ScGe₃(131) surface [Cmcm], 2 Ge termination above Ge by r2SCAN meta-GGA -> surface energy per unit area 0.96 J/m2